(001) In2MoO6 surface (No. 136), 19.3 Å thin film by PET-MAD-S 1.6 (machine-learned potential) -> surface energy per unit area 1.4 J m⁻²
CdGa4As4Se (No. 8), point defect Cd_Ga⁰ (site 1 of 4), cell size N_atoms = 30 by PW91 (remark: doubtful) -> net magnetic moment of the simulation cell (spin only) 0.000 μB, largest local spin magnetic moment μ_spin 0.000 μB
orthorhombic indium monosulfide, point defect V_In⁰, 32-atom cell, In-rich growth conditions by PET-MAD-S 1.6 (machine-learned potential) (remark: doubtful: it relaxed to a cell whose proportions differ from the given one's by over 8%) -> formation enthalpy 3.3 eV
SiGe (No. 187), point defect P_Ge, 12.5% P-doped by GGA-PBEsol -> computed electronic gap between occupied and empty levels 0.000 eV
TaWS2Se2 (No. 187), point defect Nb_Ta, substitution level 1/4 by PBE+D3(BJ) -> substitution energy -0.2 eV
Nb2SSe3 (P3m1) by r2SCAN+rVV10 (remark: doubtful) -> density of electronic states g(E) within roughly 0.4 eV on either side of the Fermi level 0.684 states/eV per atom
ThFe4Al8 (C2/m), neutral Al vacancy (14-fold site), 26-atom cell, from the pure elements by r2SCAN meta-GGA -> formation enthalpy 2.3 eV
FeCoNi, (010) thin film, slab thickness of about 9 Å, indexed in the ordered cell, Fe atoms nearest the surface replaced with Ru by GGA-PBE -> density of electronic states g(E) within roughly 0.2 eV on either side of the Fermi level 1.350 states/eV per atom, spin polarization ratio near the Fermi energy -38.97 %, largest local spin magnetic moment μ_spin 2.617 μB